an NbOI2-type monolayer of TaOFCl (F above, Cl below) (relaxed from a polar start) was studied in r2SCAN meta-GGA (remark: not checked against measurements; it has no polar well), where its repeat distance along the metal-oxygen chains equals 3.824 Å, its unit-cell length along the halogen-bridged direction equals 6.304 Å, its thickness from atomic positions (z_max − z_min) equals 3.53 Å, its metal–metal dimerization (long minus short M–M distance across the halogen bridges) equals 0.710 Å and its electrostatic potential offset of the upper vacuum from the lower vacuum equals -1.063 V. 2D NbOI2 (monolayer, NbOI2 prototype) (under -1% biaxial strain, relaxed from a polar initial structure) was studied in DFT (PBEsol) (remark: not checked against measurements; it has no polar well), where its repeat distance along the metal-oxygen chains equals 3.821 Å, its unit-cell length along the halogen-bridged direction equals 7.392 Å, its thickness from atomic positions (z_max − z_min) equals 4.57 Å, its metal–metal dimerization (long minus short M–M distance across the halogen bridges) equals 1.229 Å, its σ_2D along the metal–oxygen chains (tensile > 0) equals -2.35 N/m and its 2D stress parallel to the halogen-bridged axis (+ = tension) equals -0.72 N/m.